Computed values

* a-GaZnO (Ga:Zn = 1:1), Zn atom (bonded to 4 O; 3.64 Å from the defect) at an O vacancy (charge 0; the missing O was bonded to 2 Ga and 1 Zn; nearest metals Ga at 1.2 Å, Ga at 1.7 Å, Zn at 2.7 Å, Ga at 3.1 Å and Zn at 3.3 Å): r²SCAN (remark: not checked against measurements; a learned potential made the glass; with the core hole its sign may differ) Zn 1s XPS binding energy shift (initial-state approximation) referenced to the mean of all Zn sites in the defect-free film 0.07 eV, initial-state contribution to the Zn 1s binding energy shift, referenced to the same atom with no defect present -0.08 eV
* a-GaZnO (Ga:Zn = 1:5), Zn atom (bonded to 4 O; 2.90 Å from the defect) at interstitial H (charge +1; as a hydroxyl; nearest metals Zn at 2.5 Å, Zn at 2.5 Å, Ga at 2.7 Å, Zn at 2.9 Å and Zn at 3.3 Å): r²SCAN (remark: not checked against measurements; a learned potential made the glass; without the cell's charged background, about 0.2 eV higher per unit of positive charge; with the core hole its sign may differ) Zn 1s XPS binding energy shift (initial-state approximation) referenced to the mean of all Zn sites in the defect-free film 0.46 eV, initial-state contribution to the Zn 1s binding energy shift, referenced to the same atom with no defect present 0.12 eV